Crystal  Space group  Functional  Highest polar longitudinal frequency [cm-1]
Rb2SiF6  Fm-3m  r²SCAN  791